Computed values

1. amorphous In-Zn oxide (In:Zn = 1:5), Zn atom (bonded to 4 O at 1.92 to 2.04 Å), defect-free, quenched sample 4: HSE06 on r2SCAN geometries (remark: such values missed their lab check; a learned potential made the glass) zinc-67 quadrupolar coupling C_Q 23.3 MHz
2. amorphous phase of In-Ga-Zn-O with 2:1:2 cation stoichiometry, Zn atom (bonded to 4 O; 3.60 Å from the defect) at an O vacancy holding one H (charge -1; as H on metal; the missing O was bonded to 2 In and 1 Ga; nearest metals Ga at 1.6 Å, In at 1.6 Å, In at 2.8 Å, Ga at 3.2 Å and Zn at 3.5 Å): HSE06 on r2SCAN geometries (remark: such values missed their lab check; a learned potential made the glass; it may ionize in a larger cell; metals trap two of the electrons, and in HSE06 such forms are almost never as stable as charge +1) zinc-67 quadrupolar coupling C_Q -20.4 MHz
3. amorphous phase of In-Ga-Zn-O with 1:3:6 cation stoichiometry, Zn atom (neighbours O at 1.92, 2.00 and 2.45 Å; H at 1.61 Å; nearest metal Zn at 2.75 Å; 1.61 Å from the defect) at an O vacancy with one H 2.5 Å away (charge -1; as H on metal; the missing O was bonded to 1 Ga and 2 Zn; the metals nearest to the vacant site are Zn at 1.3 Å, Ga at 1.7 Å, Ga at 2.8 Å, Zn at 2.9 Å and Zn at 3.4 Å): LAK on r2SCAN geometries (remark: such values missed their lab check; a learned potential made the glass; metals trap two of the electrons, and in HSE06 such forms are almost never as stable as charge +1) zinc-67 quadrupolar coupling C_Q 34.6 MHz, η_Q 0.58
4. amorphous Ga-Zn oxide (Ga:Zn = 1:2), Zn atom (bonded to 4 O; to 5 O without the defect; 2.33 Å from the defect) at an O vacancy (charge +2; the missing O was bonded to 1 Ga and 3 Zn; nearest metals Zn at 2.3 Å, Zn at 2.8 Å, Zn at 3.3 Å, Zn at 3.3 Å and Zn at 3.6 Å): HSE06 on r2SCAN geometries (remark: such values missed their lab check; a learned potential made the glass; includes a lasting rearrangement of the glass) zinc-67 quadrupolar coupling C_Q 33.7 MHz
5. amorphous In-Ga-Zn oxide (In:Ga:Zn = 1:1:2), Zn atom (bonded to 4 O; 3.55 Å from the defect) at an O vacancy with one H 4.3 Å away (charge -1; as H on metal; the missing O was bonded to 2 In and 2 Zn; the metals nearest to the vacant site are In at 1.7 Å, Zn at 1.9 Å, Zn at 2.0 Å, Zn at 2.6 Å and Zn at 3.3 Å): LAK on r2SCAN geometries (remark: such values missed their lab check; a learned potential made the glass; it may ionize in a larger cell; metals trap two of the electrons, and in HSE06 such forms are almost never as stable as charge +1; includes a lasting rearrangement of the glass) zinc-67 quadrupolar coupling C_Q 12.8 MHz
6. non-crystalline In-Zn oxide of metal composition In:Zn = 1:3, Zn atom (bonded to 4 O; 3.82 Å from the defect) at interstitial H (charge -1; as a hydroxyl; nearest metals Zn at 2.3 Å, Zn at 2.5 Å, Zn at 2.7 Å, In at 2.7 Å and In at 2.7 Å): HSE06 on r2SCAN geometries (remark: such values missed their lab check; a learned potential made the glass; it may ionize in a larger cell; metals trap two of the electrons, and in HSE06 such forms are almost never as stable as charge +1) zinc-67 quadrupolar coupling C_Q 20.0 MHz
7. amorphous In-Ga-Zn oxide (In:Ga:Zn = 5:1:6), Zn atom (bonded to 4 O; 3.34 Å from the defect) at an O vacancy (charge +2; the missing O was bonded to 3 In; nearest metals In at 2.1 Å, In at 2.3 Å, In at 2.4 Å, In at 3.0 Å and In at 3.2 Å): LAK on r2SCAN geometries (remark: such values missed their lab check; a learned potential made the glass) zinc-67 quadrupolar coupling C_Q -27.4 MHz
8. non-crystalline Ga-Zn oxide of metal composition Ga:Zn = 1:5, Zn atom (bonded to 4 O; 3.74 Å from the defect) at an O vacancy (charge +2; the missing O was bonded to 4 Zn; nearest metals Zn at 2.1 Å, Zn at 2.4 Å, Zn at 2.5 Å, Zn at 2.5 Å and Zn at 3.0 Å): LAK on r2SCAN geometries (remark: such values missed their lab check; a learned potential made the glass) zinc-67 quadrupolar coupling C_Q 33.8 MHz
9. non-crystalline Ga-Zn oxide of metal composition Ga:Zn = 2:1, Zn atom (bonded to 4 O at 1.90 to 2.00 Å), defect-free, quenched sample 4: r²SCAN (remark: such values missed their lab check; a learned potential made the glass) zinc-67 quadrupolar coupling C_Q 16.6 MHz, η_Q 0.47
10. amorphous phase of In-Ga-Zn-O with 1:2:1 cation stoichiometry, Zn atom (bonded to 4 O; 3.41 Å from the defect) at an O vacancy holding two H (charge 0; as two H on metals; the missing O was bonded to 2 In, 1 Ga and 1 Zn; nearest metals Zn at 2.1 Å, In at 2.2 Å, Ga at 2.3 Å, In at 2.4 Å and In at 3.3 Å): LAK on r2SCAN geometries (remark: such values missed their lab check; a learned potential made the glass) zinc-67 quadrupolar coupling C_Q 15.7 MHz
11. non-crystalline In-Zn oxide of metal composition In:Zn = 1:1, Zn atom (bonded to 4 O; 3.41 Å from the defect) at interstitial H (charge -1; as H on metal; nearest metals Zn at 1.6 Å, In at 2.0 Å, In at 2.7 Å, Zn at 2.7 Å and Zn at 2.8 Å): LAK on r2SCAN geometries (remark: such values missed their lab check; a learned potential made the glass; usually not the lowest form at this charge; includes a lasting rearrangement of the glass) zinc-67 quadrupolar coupling C_Q 14.0 MHz
12. amorphous phase of In-Ga-Zn-O with 2:1:3 cation stoichiometry, Zn atom (bonded to 4 O; 1.91 Å from the defect) at an O vacancy (charge 0; the missing O was bonded to 2 In and 2 Zn; nearest metals Zn at 1.4 Å, In at 1.8 Å, Zn at 1.9 Å, In at 2.5 Å and In at 3.5 Å): HSE06 on r2SCAN geometries (remark: such values missed their lab check; a learned potential made the glass) zinc-67 quadrupolar coupling C_Q -6.2 MHz
13. non-crystalline Ga-Zn oxide of metal composition Ga:Zn = 1:1, Zn atom (bonded to 4 O at 1.90 to 2.04 Å), defect-free, quenched sample 4: HSE06 on r2SCAN geometries (remark: such values missed their lab check; a learned potential made the glass) zinc-67 quadrupolar coupling C_Q 23.9 MHz
14. amorphous In-Ga-Zn oxide (In:Ga:Zn = 2:3:1), Zn atom (bonded to 4 O at 1.93 to 2.02 Å), defect-free, quenched sample 5: HSE06 on r2SCAN geometries (remark: such values missed their lab check; a learned potential made the glass) zinc-67 quadrupolar coupling C_Q -11.3 MHz
15. non-crystalline In-Zn oxide of metal composition In:Zn = 1:2, Zn atom (bonded to 4 O at 1.93 to 2.03 Å), defect-free, quenched sample 6: HSE06 on r2SCAN geometries (remark: such values missed their lab check; a learned potential made the glass) zinc-67 quadrupolar coupling C_Q 17.8 MHz
16. amorphous phase of In-Ga-Zn-O with 3:2:1 cation stoichiometry, Zn atom (with a share of the trapped electrons; neighbours O at 1.94, 2.00 and 2.19 Å; nearest metal Ga at 2.53 Å; 1.48 Å from the defect) at an O vacancy (charge 0; the missing O was bonded to 1 In, 1 Ga and 1 Zn; nearest metals Zn at 1.5 Å, Ga at 1.7 Å, In at 2.5 Å, In at 3.1 Å and Ga at 3.4 Å): LAK on r2SCAN geometries (remark: such values missed their lab check; a learned potential made the glass) zinc-67 quadrupolar coupling C_Q 25.0 MHz, η_Q 0.76
17. amorphous phase of In-Ga-Zn-O with 3:1:1 cation stoichiometry, Zn atom (bonded to 3 O; to 4 O without the defect; 1.61 Å from the defect) at an O vacancy (charge 0; the missing O was bonded to 2 In and 2 Zn; nearest metals Zn at 1.6 Å, Zn at 1.8 Å, In at 1.8 Å, In at 2.5 Å and Zn at 3.7 Å): r²SCAN (remark: such values missed their lab check; a learned potential made the glass) zinc-67 quadrupolar coupling C_Q -7.1 MHz, η_Q 0.84
18. amorphous In-Ga-Zn oxide (In:Ga:Zn = 3:1:2), Zn atom (neighbours O at 2.00, 2.06, 2.08, 2.15 and 2.15 Å; nearest metal Zn at 3.04 Å; 2.56 Å from the defect) at interstitial H (charge +1; as a hydroxyl; nearest metals In at 2.4 Å, In at 2.4 Å, Ga at 2.4 Å, Zn at 2.6 Å and Zn at 3.2 Å): r²SCAN (remark: such values missed their lab check; a learned potential made the glass) zinc-67 quadrupolar coupling C_Q -8.0 MHz, η_Q 0.64
19. amorphous In-Ga-Zn oxide (In:Ga:Zn = 2:1:1), Zn atom (bonded to 4 O; 3.36 Å from the defect) at an O vacancy with one H 2.1 Å away (charge -1; as H on metal; the missing O was bonded to 2 Ga and 1 Zn; the metals nearest to the vacant site are Ga at 1.6 Å, Zn at 1.9 Å, Ga at 1.9 Å, Ga at 2.7 Å and Zn at 3.4 Å): HSE06 on r2SCAN geometries (remark: such values missed their lab check; a learned potential made the glass; it may ionize in a larger cell; metals trap two of the electrons, and in HSE06 such forms are almost never as stable as charge +1) zinc-67 quadrupolar coupling C_Q -8.1 MHz
20. amorphous phase of In-Ga-Zn-O with 1:1:4 cation stoichiometry, Zn atom (bonded to 4 O at 1.89 to 2.07 Å), defect-free, quenched sample 5: HSE06 on r2SCAN geometries (remark: such values missed their lab check; a learned potential made the glass) zinc-67 quadrupolar coupling C_Q -19.8 MHz
21. amorphous In-Ga-Zn oxide (In:Ga:Zn = 4:1:1), Zn atom (bonded to 4 O at 1.91 to 2.08 Å), defect-free, quenched sample 5: r²SCAN (remark: such values missed their lab check; a learned potential made the glass) zinc-67 quadrupolar coupling C_Q 23.2 MHz, η_Q 0.68
22. non-crystalline In-Zn oxide of metal composition In:Zn = 2:1, Zn atom (bonded to 4 O; 3.59 Å from the defect) at interstitial H (charge +1; as a hydroxyl; nearest metals Zn at 2.4 Å, Zn at 2.6 Å, In at 2.7 Å, In at 2.9 Å and In at 2.9 Å): LAK on r2SCAN geometries (remark: such values missed their lab check; a learned potential made the glass) zinc-67 quadrupolar coupling C_Q 18.1 MHz